Computed values

## LaHgSbO (space group P4/nmm), cell parameters taken from LaHgAsO
DFT-HSE06 results
lowest zone-centre optic mode frequency (negative when imaginary): 51.04 cm-1

## WNi6In (space group P4/mmm)
SCAN results
density of electronic states g(E) within roughly 0.2 eV on either side of the Fermi level: 0.811 states/eV per atom

## Li3SbS4 (space group P-43m), +1% biaxial strain in the (001) plane, other dimensions held
DFT-HSE06 results
computed electronic band gap: 2.3 eV

## Ba2AlNbO6 (space group Fm-3m), +2% uniaxial strain along [111]
DFT-r2SCAN results
atomic volume: 13 Å3/atom

## HfS (space group I41md), -2% (001) biaxial strain
HISS results
computed electronic band gap: 0.2 eV

## Ba2MgCdAu4Zn4 (space group C2/m)
vdW-DF3-opt1 results
remark: doubtful: it includes the strain energy of another functional's geometry
E_form: -0.5 eV/atom

## LaCo2Ge2 (space group I4/mmm)
MACE-MPA-0 (machine-learned potential) results
atomic volume: 17 Å3/atom

## La2Zn2AsP (space group C2/m)
DFT-HSE06 results
atomic volume: 22 Å3/atom

## MgRh5 (space group P-62m)
PET-OMat-S (machine-learned potential) results
remark: without LO-TO splitting
maximum zone-center phonon frequency (no LO-TO splitting): 312 cm-1

## In2PSb (space group C2/m)
RPA@r2SCAN results
remark: doubtful: it includes the strain energy of another functional's geometry
E_form: 0.0 eV/atom

## LuCuO2 (space group R-3m)
MS2 results
computed electronic band gap: 2.4 eV

## LuScB2O6 (space group R-3)
DFT-PBEsol results
polycrystalline shear wave velocity: 3.707 km/s
Debye temperature from elastic constants: 561.8 K

## VB4 (space group C2/m)
AM05 results
computed electronic band gap: 0.0 eV

## FeNiSi2 (space group P4/mmm)
MACE-MPA-0 (machine-learned potential) results
incompressibility: 255 GPa

## Ca2Au3 (space group P-3m1)
WC results
E_form: -0.5 eV/atom

## FeMnO3 (space group R-3)
DFT-HSE06 results
net magnetization: 0.2 μ_B/atom